First-principles data

Q: What does PBE0-D3(BJ)/SMD//B3LYP-D4 give for the aqueous cleavage of the Si-Ge bond of Si(GeH3)(SiH3)(OH)-GeH3 (a cluster model of SiGe) by F⁻ (3 further explicit waters, etchant at 1 mol/L, associative path) (remark: this method missed its lab check; ωB97M-V's barriers for Ge and SiGe are far above those from measured etch rates)?
A: The Gibbs free energy of activation ΔG‡ at 25 °C for the greatest climb from the reactants or any previously reached minimum is 50.1 kJ mol⁻¹ and the log10 of the Eyring rate constant per bond (s⁻¹) at 25 °C and 1 M etchant is 4.0.

Task: estimate the r2SCAN+rVV10 result for the band of the N-C stretch of CH2 bonded to C and N (mixed with the C-C stretch of CH3 bonded to C; the lower in wavenumber of 2 such; one mode per cell) at the reacting site after the step O-H* + Hf(NEtMe)4 → O-Hf(NEtMe)3* + HNEtMe on Si(100)-(2×1) with 0.5 ML OH and 0.5 ML H (one of each on every dimer, OH all on one side of the row) (1.2 nm² cell) (remark: the product may have lower forms).
Answer: mean bond length ⟨r⟩ of the stretching bonds 1.470 Å, Cartesian force constant of the bonded pair projected onto the bond axis 17.1 eV/Å² and band composition (share of the assigned motion) 27 %

Q: What does PBEsol give for Y diffusion along the (10-11)[1-210] symmetric tilt grain boundary in hcp Ru (remark: the same calculation in r2SCAN missed its lab check)?
A: The segregation energy relative to the most stable site in bulk Ru (negative = favourable) is -0.79 eV.

Task: estimate the r2SCAN+rVV10//rev-vdW-DF2 result for the Ga(iPr-guan)3 crystal (molecular crystal, space group P-1, 2 formula units per primitive cell, hypothetical packing copied from the In analogue) (remark: the same calculation in rev-vdW-DF2 missed its lab check on differences between like compounds).
Answer: Δ_subH at 298 K 154.4 kJ mol⁻¹

Q: What does PBEsol ΔSCF on r2SCAN+rVV10 geometries give for a surface Si atom (bonded to 4 N; 0.5 Å below the adsorbate-free surface's top heavy atom) beside reacted CHF3 (split into CHF (on N) and 2 × F (on Si)) on pristine β-Si3N4(0001) (coverage 0.67 per nm²) (remark: its lab check passed, but had no case like this; the surface is metastable, as it has a lower form; other products may be lower; less sure, as electrons probably drifted into a level that the hole pulls down)?
A: The binding energy E_b of the silicon 2p3/2 level with respect to the vacuum level of the surface without adsorbates (calibrated to one measured line) is 108.02 eV and the ΔE_B(Si 2p3/2) relative to the substrate line is 1.30 eV.

Q: What does HSE06 give for Sr on Hf's site next to Ta on Hf's site in monoclinic HfO2 in P21/c (charge -2, spin 1/2, about C1 symmetry, nucleus: Sr with 7 O at 2.28 to 2.47 Å, part of the defect, 3.32 Å from the atom with the most spin)?
A: The ⁸⁷Sr QCC (eQV_zz/h) is 41.1 MHz, the asymmetry parameter η is 0.74 and the atomic spin population (Voronoi partitioning) is 0.001 electrons.

Q: What does r²SCAN give for an O atom (bonded to 3 Ga; to 4 Ga without the defect; 2.82 Å from the defect) at interstitial H (charge +1; as a hydroxyl; nearest metals Ga at 2.3 Å, Ga at 2.4 Å, Ga at 2.7 Å, Ga at 2.7 Å and Ga at 3.0 Å) in amorphous form of Ga2O3 (remark: such values missed their lab check; a learned potential made the glass)?
A: The electric quadrupole coupling constant C_Q of the O-17 nucleus is 4.88 MHz and the electric field gradient asymmetry parameter is 0.50.

Q: What does PBEsol ΔSCF on r2SCAN+rVV10 geometries give for an F atom (bonded to W; F-W 1.84 Å; one of 2 alike) of intact adsorbed WF6 on bare GaN(10-10) (coverage 1.01 per nm²) (remark: not checked against measurements; partly dissociated, with a bond stretched by over 18%; less sure, as electrons probably drifted into a level that the hole pulls down)?
A: The F 1s XPS chemical shift referenced to the F atom bonded to W in the free WF6 molecule is -3.09 eV.